{"compound": "Pt2NiGa", "space_group": "P4/mmm", "method": "r2SCAN meta-GGA", "lattice constant a [Å]": 3.890, "lattice constant c [Å]": 3.617}